First-principles data

Compound	Case	Theory	Remark	Result
bare β-Si3N4(10-10)	F atom (bonded to H, and to Si of the surface) of intact adsorbed HF, coverage 0.76 per nm²	PBEsol ΔSCF on r²SCAN+rVV10 geometries	its lab check passed, but had no case like this; at best metastable, as a reacted form is lower; less sure, as electrons probably drifted into a level that the hole pulls down	EB(F 1s) (adsorbate-free surface E_vac = 0, calibrated to one experimental line) 695.69 eV
OH-terminated m-HfO2(001) (7.6 bridging OH nm⁻²)	F atom (bonded to Hf of the surface) of reacted HF (split into F (on Hf) and H (on O)), adsorbed at a surface density of 0.95 × 10¹⁴ per cm²	r²SCAN ΔSCF on r²SCAN+rVV10 geometries	its lab check passed, but had no case like this; other products may be lower	EB(F 1s) (adsorbate-free surface E_vac = 0, calibrated to one experimental line) 689.00 eV
SiO2/Si(001) (model 4)	added F atom (bonded to 1 Si at 1.57 Å; 4.2 Å into the amorphous SiO2 from the interface) at a Si dangling bond (backed by three O) with added F (charge 0; 4.0 Å into the amorphous SiO2 from the interface) in a stack	r²SCAN ΔSCF on HSE06 geometries	atoms' shifts narrowly missed their lab check; one small model of the interface	Si-VBM-referenced F 1s binding energy Eb with single-line calibration to experiment 686.54 eV
H_fcc/Ru(0001) at θ_H = 1	F atom (bonded to C; one of 2 alike) of intact adsorbed CF2, adsorbed at a surface density of 0.99 × 10¹⁴ per cm²	RPBE ΔSCF on r²SCAN+rVV10 geometries	its lab check passed, but had no case like this; at best metastable, as a reacted form is lower; a bond of the surface opens	F 1s binding energy (referenced to the Fermi level, calibrated to one measured line) 685.75 eV
AlN(0001), with NH2 on three in four of the top Al atoms and NH3 on the rest	F atom (in HF; bonded to H; accepting 2 H bonds from N, donating an H bond to N) of reacted ClF3 (split into ClF2 (with no bond to the surface) and F (on H)), coverage 1.00 per nm²	r²SCAN ΔSCF on r²SCAN+rVV10 geometries	its lab check passed, but had no case like this; the slab has an unscreened polarization field; the slab's own field lowers the top's lines by roughly 0.55 eV against the substrate's; other products may be lower	EB(F 1s) (adsorbate-free surface E_vac = 0, calibrated to one experimental line) 687.47 eV
hydroxylated wurtzite ZnO(10-10) with 3.0 on-top OH, 3.0 μ-OH and 3.0 H2O per square nanometre	F atom (in C5HF6O2; bonded to C; one of 6 alike) of reacted hexafluoroacetylacetone (enol) (split into C5HF6O2 (on Zn) and H (on O)), adsorbed at a surface density of 0.75 × 10¹⁴ per cm²	r²SCAN ΔSCF on r²SCAN+rVV10 geometries	its lab check passed, but had no case like this; other products may be lower	EB(F 1s) (adsorbate-free surface E_vac = 0, calibrated to one experimental line) 693.12 eV
amorphous Si2N2O (NH2: 1.7 nm⁻², OH: 3.4 nm⁻², NH: 3.4 nm⁻²)	F atom (in CF2; bonded to C; one of 2 alike) of reacted CF2 (inserted into a surface Si-N bond), adsorbed at a surface density of 0.85 × 10¹⁴ per cm²	PBEsol ΔSCF on r²SCAN+rVV10 geometries	its lab check passed, but had no case like this; one small patch, and a learned potential made the glass; the surface is metastable, as it has a lower form; other products may be lower	EB(F 1s) (adsorbate-free surface E_vac = 0, calibrated to one experimental line) 691.10 eV
hydroxylated anatase TiO2(001), with 4.7 terminal OH per nm²	F atom (bonded to B; one of 3 alike) of intact adsorbed BF3, coverage 0.78 per nm²	r²SCAN ΔSCF on r²SCAN+rVV10 geometries	its lab check passed, but had no case like this; the real surface's full reconstruction is left out	EB(F 1s) (adsorbate-free surface E_vac = 0, calibrated to one experimental line) 691.09 eV
bare cubic TaN(100), distorted	F atom (bonded to B) of intact adsorbed BF3, coverage 0.65 per nm²	r²SCAN ΔSCF on r²SCAN+rVV10 geometries	its lab check passed, but had no case like this; the thin slab distorts; the surface is metastable, as it has a lower form; the slab is probably too thin, so it may be 0.4 eV off	F 1s binding energy (referenced to the Fermi level, calibrated to one measured line) 687.19 eV
fluorinated α-Al2O3(1-102), F(terminal) 8.2 nm⁻² and F(bridging) 8.2 nm⁻²	surface F atom (bonded to Al, and to Hf of the adsorbate; 0.1 Å below the adsorbate-free surface's top heavy atom; F-Al 1.75 Å, F-adsorbate Hf 2.12 Å) beside reacted HfCl4 (split into Cl3Hf (on F) and Cl (on Al)), adsorbed at a surface density of 0.82 × 10¹⁴ per cm²	HSE06 ΔSCF on r²SCAN+rVV10 geometries	its lab check passed, but had no case like this; the surface is metastable, as it has a lower form; other products may be lower	EB(F 1s) (adsorbate-free surface E_vac = 0, calibrated to one experimental line) 695.87 eV
amorphous Al2O3 layer on beta-Ga2O3(-201)	added F atom (bonded to 3 Al at 1.77 to 1.95 Å; 0.5 Å into the amorphous Al2O3 from the interface) at an O vacancy with added 2 F (charge 0; 0.9 Å into the amorphous Al2O3 from the interface) in a stack	PBEsol ΔSCF on HSE06 geometries	atoms' shifts narrowly missed their lab check; one small model of the interface; the glass has partly ordered	core-level F 1s binding energy (from the valence band maximum of β-Ga2O3, calibrated to one measured line) 684.90 eV
OH/H-terminated Si(100)-(2×1) (one of each per dimer, all OH on the same side of the dimer row)	F atom (in F2Si; bonded to Si; one of 2 alike) of reacted SiF2 (turned into F2HOSi (with OH from the slab, on Si)), adsorbed at a surface density of 0.85 × 10¹⁴ per cm²	r²SCAN ΔSCF on r²SCAN+rVV10 geometries	its lab check passed, but had no case like this; the surface is metastable, as it has a lower form; other products may be lower	EB(F 1s) (adsorbate-free surface E_vac = 0, calibrated to one experimental line) 690.75 eV
GaN(0001) with its top Ga layer fully capped by OH and H2O in a 3:1 ratio	F atom (in F6Mo; bonded to Mo, and to Ga of the surface; one of 2 alike) of reacted MoF6 (turned into F6MoO (with O from the slab, on Ga)), adsorbed at a surface density of 0.95 × 10¹⁴ per cm²	HSE06 ΔSCF on r²SCAN+rVV10 geometries	its lab check passed, but had no case like this; the slab has an unscreened polarization field; the surface is metastable, as it has a lower form; the slab's own field lowers the top's lines by roughly 0.2 eV against the substrate's; other products may be lower	EB(F 1s) (adsorbate-free surface E_vac = 0, calibrated to one experimental line) 689.96 eV
hydroxylated β-Ga2O3(010), with 5.8 terminal OH and 5.8 bridging OH per nm²	F atom (in F5W; bonded to W) of the adsorbed product of the step O-H* + WF6 → O-WF5* + HF, coverage 0.73 per nm²	PBEsol ΔSCF on r²SCAN+rVV10 geometries	its lab check passed, but had no case like this; the product may have lower forms; less sure, as electrons probably drifted into a level that the hole pulls down	EB(F 1s) (adsorbate-free surface E_vac = 0, calibrated to one experimental line) 690.01 eV
hydroxylated (111)-oriented MgO slab with 13.1 bridged OH groups per nm²	F atom (bonded to C; accepting an H bond from O; one of 2 alike) of intact adsorbed CF2, adsorbed at a surface density of 1.09 × 10¹⁴ per cm²	r²SCAN ΔSCF on r²SCAN+rVV10 geometries	its lab check passed, but had no case like this; at best metastable, as a reacted form is lower	EB(F 1s) (adsorbate-free surface E_vac = 0, calibrated to one experimental line) 688.91 eV
clean (-111)-oriented monoclinic ZrO2 surface	F atom (bonded to Xe) of intact adsorbed XeF2, adsorbed at a surface density of 0.75 × 10¹⁴ per cm²	PBEsol ΔSCF on r²SCAN+rVV10 geometries	its lab check passed, but had no case like this; at best metastable, as a reacted form is lower; less sure, as electrons probably drifted into a level that the hole pulls down	EB(F 1s) (adsorbate-free surface E_vac = 0, calibrated to one experimental line) 690.29 eV
uncovered (111) face of Y2O3 in its bixbyite form	F atom (in C5HF6O2; bonded to C, and to Y of the surface) of reacted hexafluoroacetylacetone (enol) (split into C5HF6O2 (on Y) and H (on O)), adsorbed at a surface density of 0.52 × 10¹⁴ per cm²	PBEsol ΔSCF on r²SCAN+rVV10 geometries	its lab check passed, but had no case like this; other products may be lower	EB(F 1s) (adsorbate-free surface E_vac = 0, calibrated to one experimental line) 693.61 eV